Calculated properties

When Ge3N4 (space group Fddd) is calculated with r2SCAN, the magnetic moment is 0.0 μB/atom. When a (110)-oriented NaCaBiO4 surface (space group Imma) (a different cut) is calculated with r2SCAN (remark: may be polar), the surface energy is 0.8 J/m2. We ran r²SCAN+U on Sr3CoRuO6 (space group C2/c) and found that its density is 5.78 g/cm³ and its energy above competing phases is -5 meV/atom. We ran r²SCAN+U on MnV2O4 (space group I41/a) and found that its shear modulus is 59 GPa and its Young's modulus is 159 GPa. When Sc2Co2Pd2CdIn (space group P4mm) is calculated with r2SCAN, the volume is 16 Å³/atom. We ran r2SCAN on BaPbZr2O6 (space group Imm2) and found that its bulk modulus is 140 GPa. When TiCrAs (space group P-62m) is calculated with PBEsol, the density is 7.11 g/cm³, the energy above competing phases is -2 meV/atom and the states at Fermi level is 0.56 per eV per atom. When CaCeEuYBi2Au2O12 (space group P1) is calculated with r2SCAN (remark: the magnetic order is undecided), the largest atomic moment is 5.99 μB, the magnetisation is 0.24 T and the lead of parallel spins over the best other order is 0.0 meV per magnetic atom. We ran HSE06 on Pb2SbBr (space group R-3m) (remark: without spin-orbit coupling) and found that its calculated band gap is 0.1 eV. We ran HSE06+D3 on C2NF3 (space group P21/c) and found that its volume is 16 Å³/atom. We ran r²SCAN+U on Mg14Cd4Ni3O21 (space group C2/m) (remark: the magnetic order is undecided) and found that its magnetic moment is 0.1 μB/atom. When pyrite FeS2 (space group Pa-3) is calculated with r2SCAN, the density is 5.05 g/cm³, the energy above competing phases is 11 meV/atom and the cohesive energy is 4.03 eV/atom. Measurements on it find a density of 4.9 g/cm³ (pyrite, natural mineral) and a cohesive energy of 1152.1 kJ/mol (standard enthalpy of atomisation at 298 K). We ran r2SCAN on Ti3Se4 (space group P63/m) and found that its bulk modulus is 56 GPa. When Cs4Li2Cu5GaF24 (space group P2/m) is calculated with r²SCAN+U (remark: the magnetic order is undecided), the magnetic moment is 0.1 μB/atom. When Mn3Ni (space group P4/nmm) is calculated with r2SCAN, the largest atomic moment is 3.80 μB, the magnetisation is 0.00 T, the size of the spin polarisation at Fermi level is 0.00 % and the lead of parallel spins over the best other order is -161 meV per magnetic atom. When MnV11N6H2 (space group Imm2) is calculated with r²SCAN+DMFT at 600 K, the magnetic ions' share of the states at the poorer edge of the gap by DMFT, taken as 0 if there is no gap or a wide band sets it is 0.00 %.